Simulation summary

reaction Ni(tmeda)Cl2* → NiCl2* + tmeda* on Al/Ni-terminated NiAl(110) precovered with 11.0 H per nm², 1.64 nm² cell, tmeda: tetramethylethylenediamine; harmonic transition-state theory on r2SCAN+rVV10//rev-vdW-DF2 (remark: the same calculation in rev-vdW-DF2 missed its lab check on clean surfaces' barriers; any barrier to entering the layer is left out; only an estimate, as no saddle converged; may be too fast, as any rise to the separated fragments isn't counted; may be bound too weakly, as this method favours another spin); log10 of the reactive sticking coefficient at 300 °C, neglecting site blocking by the layer 0.0